First-principles data

Crystal, Space group, Theory, Modulus of rigidity [GPa], Young modulus [GPa], lab value
Y2O2(O2), "P3121, no. 152", DFT (r2SCAN), 61, 162, -
Co8N, "Fm-3m, no. 225", DFT (r2SCAN), 100, 261, -
TaNiB, P-3m1, DFT (r2SCAN), 85, 224, -
Nb2Ru2Ir, "I4/mmm, no. 139", DFT (r2SCAN), 83, 225, -
HfZrSi, "Fmmm, no. 69", DFT (r2SCAN), 102, 247, -
Ta3N, I4/mmm, DFT (r2SCAN), 97, 260, -
KLaO2, "R-3m, no. 166", DFT (r2SCAN), 39, 98, -
rock-salt hafnium mononitride, "Fm-3m, no. 225", DFT (r2SCAN), 164, 413, "shear modulus = 202 GPa (cubic), Young's modulus = 420 GPa (ceramic, 298 K, stoichiometric, porosity unknown)"